First-principles data

Within r²SCAN, hexagonal YRh3Ge2 (P6/mmm) is found to have a formation energy of -0.86 eV/atom. ThPb (I41/amd) was studied in r²SCAN, where its permittivity at 633 nm (ε1) equals -1.7 and its permittivity at 633 nm (ε2) equals 22. Within r2SCAN+rVV10, rhombohedral InZrS2 (R-3m) is found to have a quadrupole coupling size (Zr) of 11.8 MHz, a highest NQR line (Zr) of 3.54 MHz, a field gradient Vzz (S) of 2.98 ×10²¹ V/m², a field gradient's asymmetry (S) of 0.00, a quadrupole coupling size (S) of 4.99 MHz and a highest NQR line (S) of 2.50 MHz. Ba2SrSbO6 (R-3) was studied in r²SCAN, where its magnetic moment equals 0.10 μB/atom. hexagonal ScCu3Ga2 (P63/mmc) was studied in r²SCAN (remark: metallic, and in good metals electrons carry most of the heat), where its bulk over shear modulus equals 2.15, its longitudinal sound speed equals 5.16 km/s, its transverse sound speed equals 2.76 km/s, its mean sound speed equals 3.09 km/s, its Debye temperature equals 378 K and its minimum lattice thermal conductivity equals 1.0 W/(m K). Within HSE06, triclinic LiMn2Cl6 (P1) is found to have a computed band gap of 1.62 eV. Within r²SCAN, monoclinic Na3Ce2ScS6 (C2/m) is found to have a hole mass (along a) of 27 m_e and a hole mass (along b) of 28 m_e. Within r2SCAN+rVV10, tetragonal Ni5SnTe2 (I4/mmm) is found to have a field gradient Vzz (Sn) of -2.85 ×10²¹ V/m², a field gradient's asymmetry (Sn) of 0.00, a field gradient Vzz (Te) of -8.71 ×10²¹ V/m² and a field gradient's asymmetry (Te) of 0.00. tetragonal CuMn2GeS4 (I-42m) was studied in r²SCAN, where its states at the Fermi level equals 0.043 per eV per atom. Within r2SCAN+U, monoclinic Ca2CuIrO6 (C2/m) is found to have a largest spin moment within a sphere of 1.09 μB. RhSnS3 (P21/m) was studied in r2SCAN+rVV10, where its elastic constant (C44) equals 12.3 GPa, its elastic constant (C55) equals 13.8 GPa, its elastic constant (C66) equals 43.0 GPa, its elastic constant (C15) equals -0.5 GPa, its elastic constant (C25) equals 1.5 GPa and its elastic constant (C35) equals 0.2 GPa. Within r²SCAN, tetragonal Hf10MnSb5 (I422) is found to have a formation energy of -0.52 eV/atom. tetragonal WMn2Pt9 (P4/mmm) was studied in r²SCAN, where its largest spin moment within a sphere equals 4.17 μB. triclinic C14H32I4P2Se2 (P-1) was studied in r2SCAN+rVV10, where its elastic constant (C11) equals 22.3 GPa, its elastic constant (C12) equals 5.1 GPa, its elastic constant (C13) equals 8.8 GPa, its elastic constant (C22) equals 13.5 GPa, its elastic constant (C23) equals 7.8 GPa and its elastic constant (C33) equals 21.4 GPa. Within r²SCAN, orthorhombic Eu2In (Pnma) is found to have a plasma frequency of 1.33 eV, a rms Fermi velocity of 1.26 ×10⁵ m/s, a resistivity times mean free path of 38.0 ×10⁻¹⁶ Ω m², a lowest plasma frequency of 1.15 eV, a highest plasma frequency of 1.48 eV and a resistivity times mean free path along best axis of 30.9 ×10⁻¹⁶ Ω m². Within r2SCAN+rVV10, triclinic C17H14N2O (P-1) is found to have a bulk over shear modulus of 3.19, a longitudinal sound speed of 3.57 km/s, a transverse sound speed of 1.68 km/s, a mean sound speed of 1.89 km/s, a Debye temperature of 266 K and a minimum lattice thermal conductivity of 0.86 W/(m K). triclinic YPSe2S2 (P-1) was studied in r2SCAN+rVV10, where its shear modulus equals 12.6 GPa, its Young's modulus equals 32.3 GPa, its Poisson ratio equals 0.28, its density equals 3.80 g/cm³, its hydrostatic bulk modulus equals 20.9 GPa and its universal anisotropy index equals 2.8. Within r²SCAN, hexagonal Ti3NiRh2Ga3 (P-62m) (remark: metallic, and in good metals electrons carry most of the heat) is found to have a bulk over shear modulus of 2.10, a longitudinal sound speed of 6.00 km/s, a transverse sound speed of 3.24 km/s, a mean sound speed of 3.62 km/s, a Debye temperature of 442 K and a minimum lattice thermal conductivity of 1.2 W/(m K). monoclinic PtRhTe4 (P2/m) was studied in r2SCAN+rVV10, where its bulk modulus equals 60 GPa. BaNi2Rh (R-3m) was studied in r²SCAN, where its volume equals 20.6 Å³/atom. tetragonal Pd9AgZn2 (P4/mmm) was studied in r²SCAN, where its nearest neighbours (Pd–Pd) equals 2.72 Å, its nearest neighbours (Pd–Zn) equals 2.72 Å and its nearest neighbours (Pd–Ag) equals 2.77 Å. Within r²SCAN, monoclinic Pd2Au8In (C2/m) is found to have a quadrupole coupling size (In) of 18.8 MHz and a highest NQR line (In) of 2.95 MHz. Within r²SCAN, Sr2Pt4AuSb3 (P-4m2) is found to have a states at the Fermi level per eV per atom of its element (Sr 4d) of 0.30, a states at the Fermi level per eV per atom of its element (Pt 5d) of 0.31, a states at the Fermi level per eV per atom of its element (Au 5d) of 0.095, a states at the Fermi level per eV per atom of its element (Sb 5s) of 0.041 and a states at the Fermi level per eV per atom of its element (Sb 5p) of 0.40. Within r²SCAN, orthorhombic La2RuPd (Amm2) is found to have an electrons per atom (filled shells, La 5d) of 2.1, a band centre from the Fermi level (filled shells, La 5d) of -2.13 eV, an electrons per atom (filled shells, La 4f) of 0.2, a band centre from the Fermi level (filled shells, La 4f) of -1.82 eV, an electrons per atom (filled shells, Ru 4d) of 7.4 and a band centre from the Fermi level (filled shells, Ru 4d) of -1.82 eV.